First-principles data

At the GGA-PBE level, GeZr₂O₆ in C222 shows a calculated lowest direct bandgap of 4.651 eV.

According to r²SCAN, rock-salt hafnium(IV) carbide (under uniaxial strain of +1.5% in the [001] direction) has a lowest optical phonon frequency at Γ (imaginary shown as negative) of 374.3 cm^-1.